Computed values

- VGa2Al8 [#2], (001) surface, 6.9 Å thick film: MS-B86bl work function 4.34 eV
- Mg8In3 [#12], (100) surface, 14.4 Å thick film: PBEsol work function 3.67 eV
- YScPd2, (110) thin film, thickness ≈ 7 Å, Cu substituted for the outermost Pd: MS-B86bl work function 3.06 eV
- PrCd2, (10-10) thin film, thickness: approx. 9 Å: PBEsol+U+SOC work function 4.35 eV
- Co2Ge3 [#15], (010) surface, 4.9 Å thick film: PBEsol work function 4.72 eV
- Sc4In2O [#139], (001) surface, 22.6 Å thick film: HSE06 (remark: doubtful) work function 3.50 eV
- NiAuSn4 [#14], (001) surface, 13.2 Å thick film: r2SCAN+rVV10 work function 4.49 eV
- SrLa2Cu6, (10-10) thin film, ~13 Å thick ({11-20} of the parent hexagonal lattice), outermost Cu replaced by Ni: HISS work function 3.14 eV